Calculated properties

melt-quenched amorphous InGaZnO4 (quench rate 3 K/ps), Zn atom (neighbours O at 1.87, 1.98, 2.02 and 2.43 Å; H at 1.70 Å; nearest metal Zn at 2.80 Å; 1.7 Å from the defect) at an O vacancy holding one H (charge 0; as H on metal; the missing O was bonded to 2 In, 1 Ga and 1 Zn; nearest metals In at 1.6 Å, Ga at 2.3 Å, Zn at 2.3 Å, In at 2.4 Å and Ga at 3.4 Å) by LAK on r2SCAN geometries (remark: not checked against measurements; a learned potential made the glass; it may ionize in a larger cell; the isotropic part lacks core polarization; this form is never the stable one in HSE06) → a_iso(⁶⁷Zn) 23.6 MHz, principal ⁶⁷Zn HFCC (smallest in magnitude) 21.2 MHz, principal ⁶⁷Zn HFCC (middle in magnitude) 21.8 MHz, principal ⁶⁷Zn hyperfine coupling constant of largest magnitude 27.9 MHz